- hexagonal tantalum diboride, Hf-for-Ta substitution (HfTa), substitution level 1/8: PET-OMat-S (machine-learned potential) substitution energy -1.29 eV
- alpha-cristobalite-type beryllium fluoride, O-for-F substitution (OF), substitution level 1/16: r2SCAN meta-GGA substitution energy 3.84 eV